formula & system & theory & remark & shortest W-Ir distance from the solute [Å] & Bader charge of the W solute [e] & Hirshfeld magnetic moment of the W solute [μB] & Voronoi volume of the W solute [Å³] \\
\hline
W segregated to the coincidence interface between Ir(111) and N-terminated wurtzite AlN(000-1) & most energetically favourable site, 1 impurity atom per 0.77 nm², cell matching 4:3, misorientation 30°, strain on AlN 1%/1% & DFT-r2SCAN & an idealized interface, with no sites tried inside the AlN & 2.62 & 1.38 & 0.00 & 13.9 \\